Computed values

SCAN predicts that K<sub>3</sub>NbO<sub>2</sub>SeS in #8 has a hole conductivity effective mass (directional harmonic mean) of 2.118 m₀.
GGA-PBEsol predicts that BaNb<sub>5</sub>O<sub>8</sub> in #83 has a density of states within about 0.4 eV of the Fermi energy of 0.202 states/eV per atom.
rev-vdW-DF2 predicts that a freestanding sheet of Hf<sub>2</sub>Ti<sub>2</sub>SnS<sub>10</sub> in #12 (1-layer) has a valence band maximum below the vacuum level of 6.6 eV.
PBEsol+DMFT predicts that the (110) CrFe<sub>2</sub>Al surface in #123 (5.9-Å-thick slab) has a largest long-lived d-shell local moment in the paramagnetic state of 0.677 μ_B, a largest instantaneous d-shell moment m<sub>inst</sub> of 2.215 μ_B and a quasiparticle mass enhancement of 1.729.
HSE06 hybrid DFT gives the (010) surface of Al5PAsSb3 in Imm2 (4.2 Å film) an average nearest-neighbour interatomic distance of 2.482 angstrom, a film thickness (nucleus to nucleus) of 3.512 angstrom and a min. internuclear distance of 2.281 angstrom.
MGGAC gives Zr substituting for W (site 1 of 3) in Nb2W5C2N5 in P-6m2 (20% Zr) a density of states within about 0.4 eV of the Fermi energy of 0.278 states/eV per atom.
HSE03 gives the (010) surface of InAl2Sb3 in Imm2 (13.3 Å film) a CBM depth below vacuum of 4.0 eV.
r2SCAN+SOC gives Sr<sub>2</sub>PtCd<sub>3</sub>Ga<sub>4</sub> in #115 a density of states within about 0.4 eV of the Fermi energy of 0.400 states/eV per atom.
r2SCAN meta-GGA predicts that the (11-20) surface of Ga4AlN2P3 in R3m (5.4 Å film) has a calculated band gap of 1.1 eV.
r2SCAN meta-GGA gives a neutral Ga-on-Y antisite in Y2ScGaN4 in C2/m (32-atom cell) a mean radial shift ⟨Δr⟩ of the defect's first neighbours (negative if inward) of -0.120 angstrom and a displacement d<sub>max</sub> of the most displaced host atom of 0.404 angstrom.
rVV10 predicts that neutral antisite S on the Nb sublattice (SNb) in Nb<sub>2</sub>Pt<sub>3</sub>S<sub>8</sub>Se<sub>2</sub> in #164 (45 atoms per supercell) has a mean radial shift ⟨Δr⟩ of the defect's first neighbours (negative if inward) of 0.145 angstrom and a displacement d<sub>max</sub> of the most displaced host atom of 0.492 angstrom.
GGA-PBEsol gives the (10-10) La<sub>3</sub>FeGa<sub>3</sub>Ge<sub>2</sub> surface in #189 (6.2-Å-thick slab) an E<sub>surf</sub> of 1.1 J/m².
GGA-PBEsol gives the (100) CsK<sub>2</sub>AsO<sub>4</sub> surface in #121 (6.4-Å-thick slab) a CBM depth below vacuum of 1.1 eV.
DFT-LDA gives the (100) MgZn<sub>2</sub>S<sub>2</sub>Se surface in #44 (11.7-Å-thick slab) a CBM depth below vacuum of 4.0 eV.
optPBE-vdW predicts that bismuth selenide (Bi<sub>2</sub>Se<sub>3</sub>) in #11 has a calculated largest E<sub>g</sub> near the Fermi energy of 0.989 eV and a calculated energy gap between occupied and unoccupied states of 0.989 eV. Experiment gives Bi2Se3 (tetradymite, R-3m) a band gap of 0.27 eV (298 K).
DFT-LDA predicts that a Zr substitutional on Y (ZrY) in KYIn<sub>2</sub>Cl<sub>6</sub> in #146 (substitution level 1/4) (remark: doubtful: it includes the strain energy of another functional's geometry) has a substitutional energy of 2.8 eV.
HSE06+SOC predicts that BaInCrF<sub>6</sub> in #156 has a calculated largest E<sub>g</sub> near the Fermi energy of 4.008 eV, a calculated energy gap between occupied and unoccupied states of 4.008 eV, a largest local spin magnetic moment μ<sub>spin</sub> of 2.857 μ_B and a max. abs. orbital moment on a single atom of 0.043 μ_B.
r2SCAN meta-GGA predicts that RuNi<sub>3</sub>Al<sub>4</sub> in #65 has a density of states within about 0.4 eV of the Fermi energy of 0.448 states/eV per atom.
GW (G0W0@r2SCAN) predicts that neutral antisite P on the N sublattice (PN) in Al<sub>8</sub>NP<sub>7</sub> in #115 (64 atoms per supercell) has a calculated largest E<sub>g</sub> near the Fermi energy of 1.916 eV and a calculated energy gap between occupied and unoccupied states of 1.916 eV.
r2SCAN+D3(BJ) predicts that Pb substituting for Te (3-fold site) in β-As2Te3 in R-3m (1 in 21) (remark: doubtful) has a unit-cell edge length c of 29.71 angstrom.
r2SCAN meta-GGA gives a neutral Y interstitial in YScCSe in P63mc (32-atom cell) a density of states within about 0.4 eV of the Fermi energy of 0.259 states/eV per atom.
HSE06 hybrid DFT gives neutral antisite S on the Se sublattice (SSe) in NaSeAsS in #9 (32-atom supercell, referenced to the pure elements) an energy of formation of 0.0 eV.
rMS-RPBEl predicts that the (100) surface of Fe2PdNi in I4/mmm (7.2 Å film) has an E<sub>vac</sub> − E<sub>F</sub> of 4.3 eV.
GGA-PBEsol predicts that Al substituting for Pt in PtSi2 in Fm-3m (1 in 16) has a density of states within about 0.4 eV of the Fermi energy of 0.304 states/eV per atom.